Simulation summary

1. clean Ru(0001), surface Ru atom (bonded to H and 9 Ru; level with the adsorbate-free surface's top heavy atom; one of 4 alike) beside reacted Si2H6 (split into H2Si2 (on Ru) and 4 × H (on Ru)), surface concentration Γ = 0.99 nm⁻²: PBEsol ΔSCF on r2SCAN+rVV10 geometries (remark: its lab check passed, but had no case like this; other products may be lower) core-level Ru 3d5/2 binding energy (from the Fermi level, calibrated to one measured line) 279.70 eV, core-level Ru 3d5/2 binding-energy shift (relative to the substrate's own line) -0.29 eV
2. RuAl(110) (clean surface), surface Ru atom (bonded to H, 6 Al and 4 Ru, and to C of the adsorbate; 0.1 Å above the adsorbate-free surface's top heavy atom) beside reacted SiMe3(OMe) (split into C3H9OSi (on Al and Ru) and CH3 (on Al and Ru)), surface concentration Γ = 1.00 nm⁻²: PBEsol ΔSCF on r2SCAN+rVV10 geometries (remark: its lab check passed, but had no case like this; its calibration, in a metal, may not carry over; other products may be lower) core-level Ru 3d5/2 binding energy (from the Fermi level, calibrated to one measured line) 278.78 eV
3. clean Ir(111), Ru atom (in C14H17Ru; bonded to 10 C) of the adsorbed product of the step Ru(EtCp)2 → C14H17Ru* + H* (Ru(EtCp)2 dissociates at a C-H bond of an ethyl's CH3), surface concentration Γ = 0.98 nm⁻²: PBEsol ΔSCF on r2SCAN+rVV10 geometries (remark: its lab check passed, but had no case like this; its calibration, in a metal, may not carry over; the product may have lower forms; a charge-transfer final state, so the main line may lie higher; less sure for a transition metal in a compound) core-level Ru 3d5/2 binding energy (from the Fermi level, calibrated to one measured line) 280.05 eV
4. bare Mo(110), Ru atom (bonded to 4 O) of intact adsorbed RuO4, coverage 0.89 per nm²: RPBE ΔSCF on r2SCAN+rVV10 geometries (remark: its lab check passed, but had no case like this; partly dissociated, with a bond stretched by over 18%; its calibration, in a metal, may not carry over; at best metastable, as a reacted form is lower; less sure for a transition metal in a compound) core-level Ru 3d5/2 binding energy (from the Fermi level, calibrated to one measured line) 280.78 eV
5. amorphous SiO2 with 4.1 OH per nm², Ru atom (in a molecule with no bond to the surface; bonded to 10 C) of intact adsorbed RuCp2, coverage 0.69 per nm²: PBEsol ΔSCF on r2SCAN+rVV10 geometries (remark: its lab check passed, but had no case like this; one small patch, and a learned potential made the glass; the surface is metastable, as it has a lower form; its calibration, in a metal, may not carry over; less sure for a transition metal in a compound) core-level Ru 3d5/2 binding energy (from the vacuum level of the adsorbate-free surface, calibrated to one measured line) 285.95 eV